First-principles data

| compound | symmetry | case | theory | result |
|---|---|---|---|---|
| Ga2Al4AsSb5 | P3m1 | - | PET-OMAD-S (machine-learned potential) | c<sub>44</sub> 25.55 GPa; ν<sub>H</sub> 0.268; empirical-model Hv 4.325 GPa; longitudinal sound speed in the polycrystalline material 4.421 km s⁻¹; speed of sound (shear waves, polycrystal) 2.488 km s⁻¹; Debye temperature from elastic constants 271.9 K |
| NiCo2TiO6 | R3 | - | PET-OMat-S (machine-learned potential) | c<sub>44</sub> 104.3 GPa; ν<sub>H</sub> 0.290; longitudinal sound speed in the polycrystalline material 7.391 km s⁻¹; speed of sound (shear waves, polycrystal) 4.018 km s⁻¹; Debye temperature from elastic constants 631.2 K |
| Cr4BC | I422 | - | MACE-MPA-0 (machine-learned potential) | c<sub>44</sub> 215.1 GPa; ν<sub>H</sub> 0.247; longitudinal sound speed in the polycrystalline material 9.317 km s⁻¹; speed of sound (shear waves, polycrystal) 5.403 km s⁻¹; Debye temperature from elastic constants 860.1 K |
| CsIF<sub>2</sub> | No. 194 | - | r2SCAN | c<sub>44</sub> -0.26 GPa |
| Ni<sub>2</sub>TaCd | No. 123 | - | SevenNet-l3i5 (machine-learned potential) | c<sub>44</sub> 30.67 GPa; ν<sub>H</sub> 0.411; longitudinal sound speed in the polycrystalline material 3.679 km s⁻¹; speed of sound (shear waves, polycrystal) 1.430 km s⁻¹; Debye temperature from elastic constants 195.0 K |
| Fe<sub>2</sub>MnScC | No. 123 | - | PET-OMat-S (machine-learned potential) | c<sub>44</sub> 53.18 GPa; ν<sub>H</sub> 0.316; longitudinal sound speed in the polycrystalline material 6.461 km s⁻¹; speed of sound (shear waves, polycrystal) 3.351 km s⁻¹; Debye temperature from elastic constants 495.3 K |
| Lu4InGaN2 | P-6m2 | on the lattice of Y4InGaN2 | PET-OMat-S (machine-learned potential) | c<sub>44</sub> 46.91 GPa; ν<sub>H</sub> 0.181; longitudinal sound speed in the polycrystalline material 3.710 km s⁻¹; speed of sound (shear waves, polycrystal) 2.314 km s⁻¹; Debye temperature from elastic constants 277.1 K |
| Mn2Fe5Co | P4mm | - | MACE-MPA-0 (machine-learned potential) | c<sub>44</sub> 122.9 GPa; ν<sub>H</sub> 0.261; longitudinal sound speed in the polycrystalline material 5.542 km s⁻¹; speed of sound (shear waves, polycrystal) 3.153 km s⁻¹; Debye temperature from elastic constants 461.1 K |
| SnNiAg | No. 216 | - | r2SCAN | c<sub>44</sub> 23.80 GPa; ν<sub>H</sub> 0.386; longitudinal sound speed in the polycrystalline material 4.034 km s⁻¹; speed of sound (shear waves, polycrystal) 1.736 km s⁻¹; Debye temperature from elastic constants 222.0 K |
| AlFeO3 | R-3c | - | PET-OMat-S (machine-learned potential) | c<sub>44</sub> 78.41 GPa; ν<sub>H</sub> 0.236; longitudinal sound speed in the polycrystalline material 8.252 km s⁻¹; speed of sound (shear waves, polycrystal) 4.851 km s⁻¹; Debye temperature from elastic constants 730.6 K |
| InGa2BAs4 | P-4m2 | - | MACE-MPA-0 (machine-learned potential) | c<sub>44</sub> 37.17 GPa; ν<sub>H</sub> 0.306; empirical-model Hv 4.400 GPa; longitudinal sound speed in the polycrystalline material 4.477 km s⁻¹; speed of sound (shear waves, polycrystal) 2.366 km s⁻¹; Debye temperature from elastic constants 278.8 K |
| GaCr<sub>7</sub> | No. 139 | - | MACE-MPA-0 (machine-learned potential) | c<sub>44</sub> 112.6 GPa; ν<sub>H</sub> 0.243; longitudinal sound speed in the polycrystalline material 6.866 km s⁻¹; speed of sound (shear waves, polycrystal) 3.999 km s⁻¹; Debye temperature from elastic constants 574.4 K |
| Mo2Co4PtGeSi4 | I4mm | - | MACE-MPA-0 (machine-learned potential) | c<sub>44</sub> 91.39 GPa; ν<sub>H</sub> 0.379; longitudinal sound speed in the polycrystalline material 5.999 km s⁻¹; speed of sound (shear waves, polycrystal) 2.650 km s⁻¹; Debye temperature from elastic constants 386.8 K |
| Sc5AlGaN7 | R3m | - | PET-OMat-S (machine-learned potential) | c<sub>44</sub> 117.4 GPa; ν<sub>H</sub> 0.228; longitudinal sound speed in the polycrystalline material 8.972 km s⁻¹; speed of sound (shear waves, polycrystal) 5.325 km s⁻¹; Debye temperature from elastic constants 793.1 K |
| Ag8Si | I4/mmm | - | MACE-MPA-0 (machine-learned potential) | c<sub>44</sub> 36.72 GPa; ν<sub>H</sub> 0.379; longitudinal sound speed in the polycrystalline material 3.441 km s⁻¹; speed of sound (shear waves, polycrystal) 1.518 km s⁻¹; Debye temperature from elastic constants 196.2 K |
| Pb<sub>3</sub>PdBa | No. 107 | - | r2SCAN | c<sub>44</sub> 15.70 GPa; ν<sub>H</sub> 0.359; longitudinal sound speed in the polycrystalline material 2.751 km s⁻¹; speed of sound (shear waves, polycrystal) 1.290 km s⁻¹; Debye temperature from elastic constants 139.1 K |
| Mg<sub>7</sub>CdS<sub>6</sub>Se<sub>2</sub> | No. 156 | - | MACE-MPA-0 (machine-learned potential) | c<sub>44</sub> 15.69 GPa; ν<sub>H</sub> 0.346; longitudinal sound speed in the polycrystalline material 5.324 km s⁻¹; speed of sound (shear waves, polycrystal) 2.582 km s⁻¹; Debye temperature from elastic constants 297.0 K |
| In2GaAlN4 | P3m1, #156 | - | PET-OMAD-S (machine-learned potential) | c<sub>44</sub> 56.18 GPa; ν<sub>H</sub> 0.305; empirical-model Hv 10.34 GPa; longitudinal sound speed in the polycrystalline material 6.370 km s⁻¹; speed of sound (shear waves, polycrystal) 3.372 km s⁻¹; Debye temperature from elastic constants 475.1 K |
| VInSrF<sub>6</sub> | No. 149 | - | SevenNet-l3i5 (machine-learned potential) | c<sub>44</sub> 7.76 GPa; ν<sub>H</sub> 0.367; longitudinal sound speed in the polycrystalline material 3.076 km s⁻¹; speed of sound (shear waves, polycrystal) 1.410 km s⁻¹; Debye temperature from elastic constants 173.9 K |
| ZrSrSO<sub>6</sub> | No. 149 | - | PET-OMat-S (machine-learned potential) | c<sub>44</sub> 34.09 GPa; ν<sub>H</sub> 0.303; longitudinal sound speed in the polycrystalline material 6.212 km s⁻¹; speed of sound (shear waves, polycrystal) 3.304 km s⁻¹; Debye temperature from elastic constants 462.0 K |
| AlB<sub>6</sub>As<sub>7</sub> | No. 146 | - | PET-OMat-S (machine-learned potential) | c<sub>44</sub> 84.72 GPa; ν<sub>H</sub> 0.179; empirical-model Hv 14.11 GPa; longitudinal sound speed in the polycrystalline material 7.049 km s⁻¹; speed of sound (shear waves, polycrystal) 4.410 km s⁻¹; Debye temperature from elastic constants 583.7 K |
| Zn<sub>4</sub>Hg<sub>3</sub>S<sub>5</sub>Se<sub>2</sub> | No. 160 | - | MACE-MPA-0 (machine-learned potential) | c<sub>44</sub> 14.63 GPa; ν<sub>H</sub> 0.344; longitudinal sound speed in the polycrystalline material 3.639 km s⁻¹; speed of sound (shear waves, polycrystal) 1.774 km s⁻¹; Debye temperature from elastic constants 206.1 K |
| Sc<sub>2</sub>GeN | No. 194 | - | MACE-MPA-0 (machine-learned potential) | c<sub>44</sub> 76.50 GPa; ν<sub>H</sub> 0.247; longitudinal sound speed in the polycrystalline material 6.661 km s⁻¹; speed of sound (shear waves, polycrystal) 3.861 km s⁻¹; Debye temperature from elastic constants 511.9 K |
| CeOI<sub>2</sub> | No. 160 | - | SevenNet-l3i5+D3(BJ) (machine-learned potential) | c<sub>44</sub> 3.71 GPa; ν<sub>H</sub> 0.351 |
| CoPd2PtS6 | R-3 | - | MACE-MPA-0 (machine-learned potential) | c<sub>44</sub> 6.96 GPa; ν<sub>H</sub> 0.424; longitudinal sound speed in the polycrystalline material 4.004 km s⁻¹; speed of sound (shear waves, polycrystal) 1.456 km s⁻¹; Debye temperature from elastic constants 187.8 K |
| ordered ZrW<sub>0.5</sub>Mo<sub>0.5</sub> | No. 99 | - | MACE-MPA-0 (machine-learned potential) | c<sub>44</sub> 53.97 GPa; ν<sub>H</sub> 0.359; longitudinal sound speed in the polycrystalline material 4.649 km s⁻¹; speed of sound (shear waves, polycrystal) 2.178 km s⁻¹; Debye temperature from elastic constants 272.6 K |
| ZrIn<sub>3</sub>Y<sub>3</sub>Te<sub>8</sub> | No. 166 | - | r2SCAN | c<sub>44</sub> 22.99 GPa; ν<sub>H</sub> 0.199; longitudinal sound speed in the polycrystalline material 3.143 km s⁻¹; speed of sound (shear waves, polycrystal) 1.926 km s⁻¹; Debye temperature from elastic constants 193.6 K |
| Ni<sub>4</sub>WTi<sub>5</sub> | No. 123 | - | MACE-MPA-0 (machine-learned potential) | c<sub>44</sub> 46.25 GPa; ν<sub>H</sub> 0.382; longitudinal sound speed in the polycrystalline material 4.998 km s⁻¹; speed of sound (shear waves, polycrystal) 2.182 km s⁻¹; Debye temperature from elastic constants 303.6 K |
| Ni<sub>2</sub>PdRhSi<sub>2</sub> | No. 99 | - | PET-OMat-S (machine-learned potential) | c<sub>44</sub> 90.50 GPa; ν<sub>H</sub> 0.321; longitudinal sound speed in the polycrystalline material 6.003 km s⁻¹; speed of sound (shear waves, polycrystal) 3.084 km s⁻¹; Debye temperature from elastic constants 442.3 K |
| CrB3 | R-3m | on the lattice of MoB3 | PBEsol | c<sub>44</sub> 137.5 GPa; ν<sub>H</sub> 0.124; longitudinal sound speed in the polycrystalline material 9.246 km s⁻¹; speed of sound (shear waves, polycrystal) 6.058 km s⁻¹; Debye temperature from elastic constants 948.1 K |
| Zn<sub>4</sub>CoMgO<sub>6</sub> | No. 143 | - | SevenNet-l3i5 (machine-learned potential) | c<sub>44</sub> 32.16 GPa; ν<sub>H</sub> 0.367; longitudinal sound speed in the polycrystalline material 5.777 km s⁻¹; speed of sound (shear waves, polycrystal) 2.650 km s⁻¹; Debye temperature from elastic constants 384.3 K |
| NiFeCe<sub>2</sub>N | No. 123 | - | MACE-MPA-0 (machine-learned potential) | c<sub>44</sub> 9.26 GPa; ν<sub>H</sub> 0.377 |